transition-state theory on r2SCAN+rVV10 run on Cu/Cu(100), single adatom at a close-packed step with alternating Cu and Mg edge atoms (remark: this method missed its lab check on barriers; the search for paths was incomplete; the adatom is metastable, as it's lower once it enters or rearranges the surface; the added element's arrangement is assumed) finished: k_terrace per path for hopping (T = 25 °C) = 58 s⁻¹, k_terrace per path for hopping (T = 100 °C) = 8600 s⁻¹, k_terrace per path for hopping (T = 250 °C) = 2.5e+06 s⁻¹, k_terrace per path for hopping (T = 400 °C) = 6e+07 s⁻¹
transition-state theory on RPBE with PBEsol's prefactor run on single Rh adatom at an A-type step on Rh(111) with Ru in every other edge site (remark: the same calculation in r2SCAN+rVV10 missed its lab check on barriers; the slab's magnetism may be an artefact; the added element's arrangement is assumed) finished: k_terrace per path for hopping (T = 25 °C) = 2.3e+08 s⁻¹, k_terrace per path for hopping (T = 100 °C) = 1.5e+09 s⁻¹, k_terrace per path for hopping (T = 250 °C) = 1.3e+10 s⁻¹, k_terrace per path for hopping (T = 400 °C) = 4.2e+10 s⁻¹
transition-state theory on PBEsol run on a single Ir adatom at a B step (with a triangular microfacet) of Ru(0001) (remark: the same calculation in r2SCAN+rVV10 missed its lab check on barriers) finished: k_terrace per path for hopping (T = 25 °C) = 85 s⁻¹, k_terrace per path for hopping (T = 100 °C) = 11000 s⁻¹, k_terrace per path for hopping (T = 250 °C) = 2.8e+06 s⁻¹, k_terrace per path for hopping (T = 400 °C) = 6.1e+07 s⁻¹